Task: estimate the ωB97X-D3(BJ) result for gaseous BMe(OiPr)⁺ (singlet, cation of: isopropoxo(methyl)boron).
Answer: zero point energy (ZPE) 3.789 eV

Task: estimate the ωB97X-D3(BJ) result for gaseous In(CH2Ph)Cl2 (name: (benzyl)dichloroindium).
Answer: zero point energy (ZPE) 3.308 eV